{"compound": "tetragonal Mn6AlGe (001) surface", "space_group": "P4/mmm", "method": "r2SCAN", "surface energy [J/m²]": 1.7}